Calculations on the Lu-Pt-Al compound LuPt2Al [P6_3/mmc] with DFT-r2SCAN yield a magnetic moment per atom of 0.00 Bohr magnetons per atom.
Calculations on alpha-sodium metavanadate with DFT-r2SCAN yield a magnetic moment per atom of 0.00 Bohr magnetons per atom.
Calculations on moncheite (platinum ditelluride) with DFT-r2SCAN yield a magnetic moment per atom of 0.00 Bohr magnetons per atom.
Calculations on NiPd2Sn4 [R-3m] with DFT-r2SCAN yield a magnetic moment per atom of 0.00 Bohr magnetons per atom.